DFT results

Within transition-state theory on rev-vdW-DF2//r²SCAN+rVV10, the reaction O-H* + ZrCl4 → O-ZrCl3* + HCl at a full inhibitor layer of (dimethylamino)trimethylsilane (bound by SiMe3(NMe2) + H* → SiC3H9* + C2H7N; 2.5 per nm²) on a-HfO2 with an OH site density of 6.7 sites/nm² (supercell area 1.19 nm², p_gas = 10 Pa) (remark: not checked against measurements; one patch of a glass that a learned potential made; with estimated vibrations) is found to have a log10 of the site-normalised net rate (s⁻¹) at 150 °C, parallel reactions not considered of -2.1, a log10 of the site-normalised net rate (s⁻¹) at 250 °C, parallel reactions not considered of -2.1 and a log10 of the site-normalised net rate (s⁻¹) at 350 °C, parallel reactions not considered of -2.0.
The reaction [C2H3O2]* + Mo(CO)6 → [C2H3O2]Mo(CO)5* + CO at a full inhibitor layer of acetic acid (bound by AcOH → C2H3O2* + ½ H2; 5.6 per nm²) on TiN(100) (clean surface) (supercell area 1.78 nm², p_gas = 10 Pa) was studied in transition-state theory on optB88-vdW//r²SCAN+rVV10 (remark: not checked against measurements; other bonds change too; with estimated vibrations), where its log10 of the site-normalised net rate (s⁻¹) at 150 °C, parallel reactions not considered equals -22.6, its log10 of the site-normalised net rate (s⁻¹) at 250 °C, parallel reactions not considered equals -18.6 and its log10 of the site-normalised net rate (s⁻¹) at 350 °C, parallel reactions not considered equals -15.9.
The reaction O-H* + Al(iBu)3 → O-Al(iBu)2* + isobutane (Al(iBu)3 = triisobutylaluminium) at a full inhibitor layer of (dimethylamino)trimethylsilane (bound by SiMe3(NMe2) + H* → SiC3H9* + C2H7N; 0.7 per nm²) on methylated a-SiO2 representing SiOCH, with surface densities of 2.8 nm⁻² for Si-CH3 and 1.4 nm⁻² for OH (supercell area 1.45 nm², p_gas = 10 Pa) was studied in transition-state theory on rev-vdW-DF2//r²SCAN+rVV10 (remark: not checked against measurements; one patch of a glass that a learned potential made; the slab may have a lower form; with estimated vibrations), where its log10 of the site-normalised net rate (s⁻¹) at 150 °C, parallel reactions not considered equals -12.4, its log10 of the site-normalised net rate (s⁻¹) at 250 °C, parallel reactions not considered equals -10.8 and its log10 of the site-normalised net rate (s⁻¹) at 350 °C, parallel reactions not considered equals -9.6.
Within transition-state theory on rev-vdW-DF2//r²SCAN+rVV10, the reaction Hf(MeCp)2Me(OMe) → Hf(MeCp)2(OMe)* + Me* (Hf(MeCp)2Me(OMe) = methoxo(methyl)bis(methylcyclopentadienyl)hafnium) at a full inhibitor layer of aniline (bound by aniline → C6H6N* + ½ H2; 2.7 per nm²), less one molecule per cell, on bare W(110) slab (supercell area 1.48 nm², p_gas = 10 Pa) (remark: not checked against measurements; a lower path may exist; a product has no bond to the surface, and might desorb; an unconfirmed saddle; the product can fall back, so it assumes a further step that takes 1 s; with estimated vibrations) is found to have a log10 of the site-normalised net rate (s⁻¹) at 150 °C, parallel reactions not considered of -9.1, a log10 of the site-normalised net rate (s⁻¹) at 250 °C, parallel reactions not considered of -10.7 and a log10 of the site-normalised net rate (s⁻¹) at 350 °C, parallel reactions not considered of -11.7.